According to WC, Al2B2GaN5 in Cm (remark: doubtful: it includes the strain energy of another functional's geometry) has an energy of formation of -0.95 eV/atom. According to PET-MAD-S 1.6 (machine-learned potential), MoN2Ti3 in Imm2 has an energy of formation of -1.25 eV/atom. According to r²SCAN+D3(BJ), β-GaSe in P63/mmc (remark: doubtful: it includes the strain energy of another functional's geometry) has an energy of formation of -0.68 eV/atom. In the lab, GaSe (phase not stated) shows a formation enthalpy of -161.2 kJ/mol. According to SevenNet-l3i5 (machine-learned potential), C5TaZr4 in I4/mmm has an energy of formation of -0.82 eV/atom.